Cu2Sb (space group P4/nmm), (001) surface, 6.2 Å film by DFT (PBE) (remark: doubtful) -> density of states within about 0.2 eV of the Fermi level 0.348 states/eV per atom
tin (space group No. 64) by DFT (r2SCAN) -> density of states within about 0.2 eV of the Fermi level 0.533 states/eV per atom
Nb₄Ta₂C₃ (space group No. 12) by AM05 -> density of states within about 0.2 eV of the Fermi level 0.345 states/eV per atom
NiCdSn₂, (101̄0) surface slab, slab thickness of about 7 Å, surface indexed in the ordered cell by DFT (PBE) -> density of states within about 0.2 eV of the Fermi level 0.578 states/eV per atom
AuCuSn2 (space group P-3m1), (10-10) surface, 14.9 Å film by rev-vdW-DF2 -> density of states within about 0.2 eV of the Fermi level 0.415 states/eV per atom
TiN, (110) film, about 8 Å thick by DFT (PBE) -> density of states within about 0.2 eV of the Fermi level 0.511 states/eV per atom
CoPtSi₂ (100) (space group No. 31), 5.1-Å-thick slab by PW91 -> density of states within about 0.2 eV of the Fermi level 0.507 states/eV per atom
NiCu₂ (100) (space group No. 12), 3.8-Å-thick slab by DFT (PBE) (remark: doubtful) -> density of states within about 0.2 eV of the Fermi level 1.118 states/eV per atom
CrB-type zirconium monosilicide (010), 14.9-Å-thick slab by DFT (PBEsol) -> density of states within about 0.2 eV of the Fermi level 0.683 states/eV per atom
Mo₂CoS₄ (100) (space group No. 12), 11.3-Å-thick slab by RPBE -> density of states within about 0.2 eV of the Fermi level 0.590 states/eV per atom
delta-tungsten mononitride (space group No. 187) by DFT (PBE) -> density of states within about 0.2 eV of the Fermi level 0.503 states/eV per atom, mean Fermi velocity 7.149 10⁵ m/s
tetragonal YC2 (space group I4/mmm), (100) surface, 5.4 Å film by DFT (LDA) -> density of states within about 0.2 eV of the Fermi level 0.360 states/eV per atom